Cu_Pt defect in a free-standing 1T-PtSe2 monolayer was studied in r2SCAN+rVV10+SOC (remark: such values missed their lab check), where its transition level above valence band (-1/-2) equals 2.03 eV, its transition level below conduction band (-1/-2) equals -0.63 eV and its transition level relative to the vacuum level (-1/-2) equals -3.72 eV.
Within r2SCAN+rVV10//rev-vdW-DF2, the reaction Ti(CH3CH(CH3)O)2* → Ti(CH3CH(CH3)O)* + CH3CH(CH3)O* on Al-terminated γ-TiAl(110) (remark: this method puts whole depositions too far uphill; the energy of spin polarization is rev-vdW-DF2's; the slab's lower magnetic state isn't used) is found to have a reaction energy (each species adsorbed separately) of 0.90 eV.
The initial uptake of SiHCl3 with no inhibitor on clean germanium (100) with p(2×2) buckled dimers versus amorphous SiO2 with OH groups at a density of 4.1 nm⁻² (under 10 Pa of precursor) was studied in transition-state theory on rev-vdW-DF2//r2SCAN+rVV10 (no better than guessing on published processes) (remark: this method missed its lab check on sticking probabilities; first steps on ideal surfaces, not a film's selectivity; one patch of a glass that a learned potential made; the limits are for a further step that takes 1 s or no time; the slab has a lower form; this approach missed its lab check on selectivity), where its lower limit of log10 of the uptake rate on bare Ge over that on SiO2 (400 °C) equals 1.3, its lower limit of log10 of the uptake rate on bare Ge over that on SiO2 (500 °C) equals -0.2, its lower limit of log10 of the uptake rate on bare Ge over that on SiO2 (600 °C) equals -1.3, its upper limit of log10 of the uptake rate on bare Ge over that on SiO2 (400 °C) equals 3.1, its upper limit of log10 of the uptake rate on bare Ge over that on SiO2 (500 °C) equals 2.9 and its upper limit of log10 of the uptake rate on bare Ge over that on SiO2 (600 °C) equals 2.8.
CO on GaN(0001), top Ga atoms three-quarters NH2-terminated and one-quarter NH3-terminated (adsorbed as the whole molecule, 0.95 per square nanometre) was studied in r2SCAN+rVV10 (remark: the slab has an unscreened polarization field), where its deformation energy of the surface equals 0.00 eV, its deformation energy of the adsorbate equals 0.00 eV, its interaction energy of the deformed adsorbate and surface equals -0.14 eV, its nonlocal dispersion term of the adsorption energy equals -0.08 eV, its zero-point energy change on adsorption equals 0.02 eV and its highest harmonic wavenumber of the adsorbate equals 2180 cm-1.
a single W adatom on the W_0.75Sn_0.25 surface alloy on W(110) (alloyed in the top layer only) was studied in RPBE (remark: the same calculation in r2SCAN+rVV10 missed its lab check on metal adatoms; the added element's arrangement is assumed), where its adsorption energy from the free atom (negative if bound) equals -5.482 eV.
Cd on Si's site in 4H-SiC (P63mc) (on the 2b site with 4 C neighbours at a mean 1.89 Å) was studied in G0W0@r2SCAN + r2SCAN relaxation energies (remark: the host's gap may be too narrow; not converged with the cell's size; not checked against measurements), where its transition level above valence band (-1/-2) equals 1.56 eV.
Within HSE, a titanium vacancy adjacent to an oxygen vacancy in rutile (titanium(IV) oxide) (spin-1/2 center with charge -1 and roughly C1 symmetry) (remark: this charge is never the stable one) is found to have a net spin on all the O atoms of 1.06 electrons and a net spin on all the Ti atoms of -0.07 electrons.
An O atom (bonded to 2 In and 2 Zn at 1.95 to 2.40 Å) in amorphous indium gallium zinc oxide with an atomic ratio of In:Ga:Zn = 5:1:6 (defect-free quenched configuration #1) was studied in LAK on r2SCAN geometries (remark: such values missed their lab check; a learned potential made the glass), where its quadrupole coupling C_Q of ¹⁷O equals 3.92 MHz.